interstitial H in amorphous InGaZnO4 (Fermi level at the conduction band minimum, against ½H2) was studied in HSE06 (relaxed in HSE06) (remark: a learned potential made the glass; not checked against measurements), where its standard deviation over samples of the formation energy at the most stable site, charge +1 equals 0.14 eV and its SD over samples of E_f at the most stable site (q = -1, hydride only at q = -1) equals 0.14 eV.